DFT results

ZrSiO4 (I41/amd), -4.5% uniaxial strain along [110], other dimensions held
functional: PBE
average nearest-neighbour interatomic distance: 1.703 Å
minimum first-shell coordination distance d_min of O: 1.624 Å
maximum distance from O to its first-shell neighbors: 1.624 Å

indium gallium nitride In₃Ga₂N₅ (R3̄m), at the lattice parameters of Sc₃Ga₂N₅
functional: PBE
average nearest-neighbour interatomic distance: 2.198 Å
average nearest-neighbor distance at the 6-coordinate In site: 2.261 Å